| compound | space group | case | theory | remark | result | experiment |
|---|---|---|---|---|---|---|
| C₃NTa₂W₂ | Fmm2 | - | DFT-PBE | - | mean distance from C to its 6 nearest neighbours 2.232 Å | - |
| AgLi₃(110) surface | Fm3̄m | film 11.3 angstroms in thickness | AM05 | - | surface energy 0.73 J/m2 | - |
| Ge₄SSe₂Te | Pm | - | DFT-PBEsol | - | calculated band gap 0.72 eV | - |
| Bi₂InSbTe₆ | Cm | - | PET-OMAD-S+D3(BJ) (machine-learned potential) | - | bulk modulus 46 GPa | - |
| AlN | F-43m | (110) surface, 9.3 Å film | SCAN | - | electron affinity 2.93 eV | AlN (wurtzite, P63mc): electron affinity = 1.9 eV (298 K) |
| manganese thiochromite (MnCr₂S₄) | I4₁/amd | bismuth substitutional on manganese, 1/4 substitution | DFT-r2SCAN | - | calculated widest gap near the Fermi level 0.587 eV; calculated gap between filled and empty levels 0.000 eV | - |
| Cd₂MgO₆Zn₃(100) surface | C2 | film 5.1 angstroms in thickness | DFT-PBE | - | electron affinity 4.21 eV | - |
| titanium(III) nitride (TiN) | I4/mmm | - | DFT-PBE | - | resistivity times mean free path, ρλ (along c) 6.040 10⁻¹⁶ Ω m² | - |
| Ba₄Cl₅F₃ | Pm | - | DFT-PBEsol | - | bulk modulus 38 GPa | - |
| Cd₅Mg₃S₆Se₄Zn₂ | P1 | - | DFT-r2SCAN | - | hole mass (harmonic mean over directions) 0.704 m_e; energy of mixing from Cd4ZnS3Se2 and Mg4ZnS3Se2 in the Imm2 structure -2.047 meV/atom | - |
| C₃Nb₂Si₂Ta₃ | Imm2 | - | DFT-PBEsol | - | mean distance from Si to its 6 nearest neighbours 2.464 Å | - |
| Na3MnCPO7 | P21/m | - | DFT-r2SCAN | - | magnetic moment 0.38 μB/atom | - |
| CaMg₂Sb₂(0001) surface | P3̄m1 | film 14.9 angstroms in thickness | DFT-r2SCAN | doubtful: it includes the strain energy of another functional's geometry | surface energy 0.58 J/m2 | - |
| Zn3CdSn2O8 | Pm | neutral Zn vacancy (site 1 of 3), 28-atom cell, from the pure elements | SevenNet-0 (machine-learned potential) | - | formation energy 4.05 eV | - |
| Al₄C₆Hf₃ | R3̄m | tin substitutional on aluminum (site 1 of 2), 25% Sn doping | DFT-PBE | - | lattice constant a 3.358 Å; lattice constant c 50.25 Å; mean distance from the doped site to its 4 nearest neighbours 2.207 Å; change in volume per atom 4.730 % | - |
| GeSi₂(112̄0) surface | P3m1 | H-passivated thin film, t = 7.8 Å | HSE06@PBE | - | electron affinity 3.17 eV | - |
| fluorite-type nickel disilicide | - | germanium substitutional on silicon, 1/16 substitution | DFT-PBE | - | lattice constant a 5.464 Å; mean distance from the doped site to its 4 nearest neighbours 2.410 Å; change in volume per atom 1.123 % | - |
| AuPd | P4/nmm | cadmium substitutional on palladium, 1/16 substitution | DFT-PBE | - | lattice constant a 2.868 Å; lattice constant c 8.130 Å; mean distance from the doped site to its 12 nearest neighbours 2.866 Å; change in volume per atom 0.775 % | - |
| Al5P3As2 | R3m | (11-20) surface, 4.0 Å film | DFT-PBE | - | ionization potential 5.87 eV | - |
| HfMoN₂(112̄0) surface | P6̄m2 | film 7.5 angstroms in thickness | DFT-PBE | - | work function 3.91 eV | - |
| cubic Laves phase Ni₂Zr | - | scandium substitutional on zirconium, 25% Sc doping | AM05 | - | density of states within about 0.4 eV of the Fermi level 0.911 states/eV per atom | - |
| GeSSnTe(112̄0) surface | R3m | film 6.2 angstroms in thickness | DFT-PBE | doubtful: it includes the strain energy of another functional's geometry | surface energy 0.31 J/m2 | - |
| InN₂Sc | R3̄m | neutral scandium-site vacancy, supercell size: 28 atoms | DFT (LDA) | doubtful: the moment doesn't fit the electron count, so bands are partly filled on this k-mesh | net spin moment of the cell 2.678 μB; largest spin moment on one atom 0.272 μB | - |
| NbS₃SeW | Cm | 2D sheet, 1-layer-thick film | r2SCAN+D3(BJ) | - | cleavage energy 0.44 J/m2 | - |
| AgTi₂(001) surface | I4/mmm | film 12.1 angstroms in thickness | WC | doubtful: it includes the strain energy of another functional's geometry | surface energy 3.11 J/m2 | - |
| AlGaPSb(112̄0) surface | P3m1 | film 4.1 angstroms in thickness | revPBE | - | calculated band gap 1.66 eV | - |
| PRu₂Sb | Pmn2₁ | - | r2SCAN+SOC | - | density of states within about 0.2 eV of the Fermi level 0.507 states/eV per atom | - |
| C₃MoW₂ | Cm | - | DFT-r2SCAN | - | density of states within about 0.4 eV of the Fermi level 0.162 states/eV per atom | - |
| BaNb₂O₆Sr | P4/mmm | neutral native strontium interstitial, 30-atom cell, μ_i = μ_i(pure element) | WC | doubtful: it includes the strain energy of another functional's geometry | formation energy 6.32 eV | - |
| CoPd(100) surface | Pmmn | film 6.6 angstroms in thickness | DFT (LDA) | doubtful: it includes the strain energy of another functional's geometry | surface energy 2.58 J/m2 | - |
| Hf2CH | R-3m | B substituting for C, 1 in 7 | SevenNet-l3i5 (machine-learned potential) | - | substitution energy 0.74 eV | - |
| In2SeS | P-3m1 | neutral S-on-In antisite (next to 1 In and 3 S), 32-atom cell, from the pure elements | revPBE+D3(BJ) | doubtful: it includes the strain energy of another functional's geometry | formation energy 2.32 eV | - |